First-principles data

With r2SCAN+rVV10, we obtain for a gain peak (mostly the antisymmetric C-H stretch of CH3 bonded to Al) in the infrared difference spectrum (after less before, reacting groups only, field normal to the surface, 20 cm-1 line width) of the step O-SiMe3* + AlMe2(OiPr) → O-AlMe(OiPr)* + SiMe4 (earlier: SiMe3(NMe2) binds at O-H and loses NMe2 as HNMe2) on α-cristobalite SiO2(101) with a single-silanol density of 4.9 nm⁻² (in-plane cell area of 1.6 nm²) (remark: such values missed their lab check in r2SCAN+rVV10; the product may have lower forms) a harmonic wavenumber of 3075 cm-1.